Computed values

SCAN gives HfVNb2N4 (space group Pmm2) (on the lattice of HfTiNb2N4) a density of electronic states g(E) within roughly 0.2 eV on either side of the Fermi level of 0.429 states/eV per atom.
optB88-vdW predicts that AgIn3 (space group I4/mmm) has a density of electronic states g(E) within roughly 0.2 eV on either side of the Fermi level of 0.425 states/eV per atom and an average Fermi velocity of 12.49 10⁵ m/s.